Cu4Ga3AlTe8 [P-4], (102) surface | r²SCAN+rVV10 (remark: may be polar) | surface formation energy 0.6 J/m^2